[r2SCAN meta-GGA] V_O with 2 N substituting for 2 adjacent O, near the amorphous HfO₂/amorphous In₂O₃ interface, 2.4 Å into the amorphous In2O3 from interface 1 (remark: one site in one model; shallow levels aren't counted; a nearby site is lower; a lower state of another sort isn't counted; includes a wider rearrangement of the stack): equilibrium trap charge state with E_F at E_v of a-In₂O₃ = 4 e, equilibrium charge state at E_F = E_C in a-In₂O₃ = 0.00 e